First-principles data

Crystal, Symmetry, Method, Remark, ΔE_f [eV/atom]
Pd2Ge3, No. 194, rVV10, -, -0.22
La2Ir4GeSi3, P-4m2, PBEsol, -, -0.98
Cs2MgZnAg2S4, C222, AM05, doubtful: it includes the strain energy of another functional's geometry, -0.93
cadmium hexafluorozirconate, No. 148, HSE06, -, -3.36
K2Ag3Br5, No. 12, PBEsol, -, -0.97
Hf3VS8, No. 166, PET-OMat-S (machine-learned potential), doubtful: it includes the strain energy of another functional's geometry, -1.34
Ti4Co3, No. 148, PBEsol, -, -0.33
VAu, P4/mmm, optPBE-vdW, not the ground state; doubtful, 0.08